Computed values

Task: estimate the LDA result for the (11-20) surface of Al3GaAs2Sb2 (space group No. 156) (slab thickness = 4.2 Å).
Answer: valence band maximum below the vacuum level 5.45 eV

Q: What does r2SCAN give for the (11-20) surface of copper chromium disulfide (CuCrS2) (space group No. 160) (slab thickness = 6.9 Å)?
A: The valence band maximum below the vacuum level is 5.04 eV.

Q: What does HSEsol give for the (11-20) surface of rubidium nickel tribromide (RbNiBr3) (space group No. 194) (slab thickness = 14.5 Å) (remark: not the ground state)?
A: The valence band maximum below the vacuum level is 6.83 eV.

Q: What does LDA give for the (10-10) surface of NaClF2 (space group No. 166) (slab thickness = 5.4 Å)?
A: The valence band maximum below the vacuum level is 6.16 eV.

Q: What does HSE06 give for the (010) surface of Zn3CdS3Te (space group No. 8) (slab thickness = 4.0 Å)?
A: The valence band maximum below the vacuum level is 6.63 eV.

Q: What does r2SCAN give for the (100) surface of Ga3NP2 (space group No. 119) (slab thickness = 7.3 Å)?
A: The valence band maximum below the vacuum level is 5.21 eV.

Q: What does r2SCAN+rVV10 give for the (010) surface of NiZr2S4 (space group No. 8) (slab thickness = 7.3 Å)?
A: The valence band maximum below the vacuum level is 4.80 eV.

Task: estimate the r2SCAN result for the (001) surface of Ti2NiO5 (space group No. 63) (slab thickness = 4.9 Å).
Answer: valence band maximum below the vacuum level 5.14 eV

Q: What does r2SCAN+D3(BJ) give for a 2D form of Mo2TiS5Se (space group No. 8) (1-layer-thick film) (remark: doubtful)?
A: The valence band maximum below the vacuum level is 6.14 eV.

Task: estimate the HSEsol result for the (100) surface of GaZn2PN4 (space group No. 82) (slab thickness = 8.9 Å).
Answer: valence band maximum below the vacuum level 6.94 eV

Task: estimate the r2SCAN result for the (010) surface of ordered Sn0.5Ge0.25Si0.25 (space group No. 6) (14.8-Å-thick slab passivated with hydrogen).
Answer: valence band maximum below the vacuum level 4.53 eV

Q: What does HSEsol+SOC give for the (0001) surface of indium(I) selenide (In2Se) (space group No. 194) (slab thickness = 5.6 Å)?
A: The valence band maximum below the vacuum level is 4.93 eV.